According to DFT-r2SCAN, AgCu2In5 [Cm] has a density of 8.147 g/cm³, a mean distance to the nearest neighbour of 2.800 Å, a lattice constant a of 9.380 Å, a lattice constant b of 3.160 Å, a lattice constant c of 11.38 Å and a β of the conventional cell of 102.0 °. At the DFT-PBEsol level, IrAsF6 [R-3] shows a density of 5.899 g/cm³, a mean distance to the nearest neighbour of 2.011 Å, a lattice constant a of 5.135 Å, a lattice constant c of 14.10 Å and a mean distance from the As site to its 6 nearest neighbours of 2.057 Å. According to DFT-r2SCAN, MoCu2B4 [Immm] has a density of 7.101 g/cm³, a mean distance to the nearest neighbour of 1.950 Å, a lattice constant a of 3.041 Å, a lattice constant b of 3.201 Å, a lattice constant c of 12.79 Å and a mean distance from the Cu site to its 7 nearest neighbours of 2.272 Å. At the DFT-PBEsol level, Y2MnS4 [Fd-3m] (+1% uniaxial strain along [001]) shows a density of 3.666 g/cm³, a mean distance to the nearest neighbour of 2.494 Å, a shortest distance from S to its first shell of neighbours of 2.408 Å, a longest distance from S to its first shell of neighbours of 2.716 Å and a mean transverse strain of -0.370 %. Measurements on unstrained Y2MnS4 (orthorhombic, Cmcm) find a density of 3.94 g/cm³.